DFT results

| Formula | Symmetry | System | Functional | Result |
|---|---|---|---|---|
| Cs4K2CuSi2O8 | P42/mnm | at 300 kelvin | r2SCAN meta-GGA | lattice thermal conductivity 0.96 W/(m K); isotopically pure lattice thermal conductivity 0.97 W/(m K); lattice thermal conductivity in 100 nm grains 0.84 W/(m K); lattice thermal diffusivity 0.57 mm²/s; isochoric heat capacity 1.69 MJ/(m³ K); heat capacity weighted anharmonic linewidth percent of frequency 5.0 |
| Ba2VO(PO4)2 | C2/c | at 300 kelvin | r2SCAN+U | lattice thermal conductivity (a) 1.2 W/(m K); lattice thermal conductivity (b) 0.80 W/(m K); lattice thermal conductivity (c) 1.6 W/(m K) |
| BiMnO(PO4) | P21/c | at 300 kelvin | r2SCAN+U | lattice thermal conductivity 1.7 W/(m K); isotopically pure lattice thermal conductivity 1.7 W/(m K); lattice thermal conductivity in 100 nm grains 1.4 W/(m K); lattice thermal diffusivity 0.76 mm²/s; isochoric heat capacity 2.23 MJ/(m³ K); heat capacity weighted anharmonic linewidth percent of frequency 3.8 |
| MgAs2O6 | P63/mcm | at 600 kelvin | r2SCAN meta-GGA | lattice thermal conductivity 7.4 W/(m K); isotopically pure lattice thermal conductivity 7.4 W/(m K); lattice thermal conductivity in 100 nm grains 6.1 W/(m K); lattice thermal diffusivity 2.1 mm²/s; isochoric heat capacity 3.60 MJ/(m³ K); heat capacity weighted anharmonic linewidth percent of frequency 3.9 |